Computed values

InAs(001)–HfRh3 interface / DFT-r2SCAN / interface energy 0.49 J/m²
hexagonal La(0001)/hexagonal Pm(0001) interface / r2SCAN+rVV10 / work of separation 1.95 J/m² / shortest distance across 3.67 Å / contact potential 0.04 eV
rhombohedral Sb2Te3(0001)/orthorhombic SiSe2(100) interface / r2SCAN+rVV10 / work of separation 0.15 J/m² / shortest distance across 3.76 Å / interface dipole 0.08 eV
cubic YPd3(111)/rhombohedral MoS2(0001) interface / r2SCAN+rVV10 with HSE06 band edges (remark: this method failed a lab check: a barrier's change between two metals on one substrate) / electron barrier 0.47 eV / hole barrier 0.94 eV
BAs(001)–ScNi2 interface / DFT-r2SCAN / interface energy 0.45 J/m²
C54-TiSi2(311)/Si(111) interface with Pt substituted for Ti, incorporated dose: 1.3x10^14 at/cm2 / DFT-r2SCAN (remark: another sort of site lies lower; the contact is strongly strained; an idealized interface; this method failed its lab check) / energy relative to the main interface site (in place of Si, in the interior of Si) 2.03 eV / energy relative to the main interface site (in place of Si, in the first atomic layer of Si) -0.97 eV / energy relative to the main interface site (in place of Ti, in the first atomic layer of C54-TiSi2) 0.00 eV / energy relative to the main interface site (in place of Ti, in the interior of C54-TiSi2) 1.57 eV
orthorhombic LaRh(010)/rhombohedral NaHF2(01-12) interface / r2SCAN+rVV10 / shortest distance across 2.60 Å / interface dipole 1.01 eV
I41/a HfGeO4(001) on P41212 TeO2(100) / r2SCAN+rVV10 with HSE06 band edges / valence offset (film less substrate) -1.45 eV / conduction offset (film less substrate) 0.66 eV
hexagonal ZnO(10-10)/orthorhombic Ca2Sn(100) interface / r2SCAN+rVV10 / work of separation 1.86 J/m² / shortest distance across 2.23 Å / interface dipole 1.61 eV
Sb(0001) deposited on molybdenum disilicide-structured MoSi2(001) / r2SCAN+rVV10 / work of separation 1.01 J/m² / work of adhesion (at most twice the metal's surface energy) 0.60 J/m² / contact angle 0 degrees / spacing 2.32 Å
a-Al2O3 with a largely disordered Au3Cr overlayer, interfacial oxygen 7 nm⁻² / DFT-r2SCAN (remark: a learned potential made the glass; this method failed its lab check) / effective work function 6.113 eV
TiAl on BP(110) / r2SCAN with HSE06 band edges (remark: this method failed a lab check: a barrier's change between two contacts on one III–V crystal; this method failed a lab check: a barrier's change between two nitrides or other such compounds on Si or Ge) / electron barrier 0.86 eV / hole barrier 1.09 eV
a-Al2O3 with a largely disordered Re3Ca overlayer, interfacial oxygen 4.5 nm⁻² / DFT-r2SCAN (remark: a learned potential made the glass; this method failed its lab check) / effective work function 3.474 eV
O-terminated diamond(111)–La interface / DFT-r2SCAN / interface energy -6.43 J/m²
Ti(0001) on Sc2O3(110) (bixbyite structure) / r2SCAN+rVV10 with HSE06 band edges / electron barrier 1.10 eV
cubic ZrMo2(100)/tetragonal AgAuF4(100) interface / r2SCAN+rVV10 with HSE06 band edges (remark: this method failed a lab check: a barrier's change between two metals on one substrate) / electron barrier 0.86 eV / hole barrier 1.44 eV
a-NdO0.91N0.39–3C-SiC interface / DFT-r2SCAN (remark: a learned potential made the glass; this method failed its lab check) / insulator density 6.301 g/cm³ / insulator's optical permittivity 5.046
TiN(001) on Sr-ended SrHfO3(101) (orthorhombic perovskite structure) / r2SCAN+rVV10 (remark: this method failed a lab check: a work of adhesion's change between two substrates) / work of separation 1.03 J/m² / work of adhesion (at most twice the metal's surface energy) 1.03 J/m² / contact angle 115 degrees
F-43m ScNiBi(110) on Pnma Sb2S3(100) / r2SCAN+rVV10 with HSE06 band edges / valence offset (film less substrate) 1.13 eV / conduction offset (film less substrate) -0.45 eV
trigonal Se(10-10)/monoclinic Nb2O5(001) interface / r2SCAN+rVV10 / work of separation 0.29 J/m² / shortest distance across 2.78 Å / interface dipole -0.45 eV
ZnO(0001)–TaPt2 interface / DFT-r2SCAN / interface energy 0.13 J/m²
cubic Ge(110)/cubic SiGe(110) junction / r2SCAN+rVV10 (remark: not checked against measurements) / valence offset (film less substrate) 0.36 eV / conduction offset (film less substrate) 0.04 eV
a-Si0.7B0.3O1.85–monolayer WSe2 interface / dielectric-dependent PBE0 (remark: a learned potential made the glass; this method failed its lab check) / calculated insulator gap 10.275 eV
tetragonal AlInAs2(100) [zincblende (110)]/orthorhombic Rh2S3(100) interface / r2SCAN+rVV10 / work of separation 1.29 J/m² / shortest distance across 2.29 Å / interface dipole -0.31 eV